Formula, Symmetry, System, Theory, Calculated energy band gap [eV]
ordered LaAl0.25Ga0.75, "Cm, #8", -, DFT (r2SCAN), 0.00
CaAsH, "P21/m, #11", on the lattice of SrAsH, GW (G0W0 from r2SCAN), 2.18